DFT results

Within r2SCAN with HSE06 band edges, Si_Mg in MgSiP₂ [Pna2₁, orthorhombic] (in the growth that favours it most) (remark: further charges may be stable) is found to have a formation energy with Fermi level at valence band top (charge +2) of -1.26 eV, a formation energy with Fermi level at valence band top (charge +1) of 0.03 eV and a formation energy with Fermi level at valence band top (charge 0) of 1.67 eV.